First-principles data

| formula | symmetry | method | density [g/cm³] | cohesive energy [eV/atom] |
|---|---|---|---|---|
| KB3Se5 | P21 | r2SCAN+rVV10 | 3.61 | 4.13 |